* GaPtBa<sub>2</sub> (#160), neutral Ga vacancy defect, 28-site supercell: rev-vdW-DF2 density of states N(E) averaged over approximately E<sub>F</sub> ± 0.4 eV 0.847 states/eV per atom
* ZrNi5As (P4/mmm), Ga substituting for As, 1 in 4: GGA-PBEsol density of states N(E) averaged over approximately E<sub>F</sub> ± 0.4 eV 0.391 states/eV per atom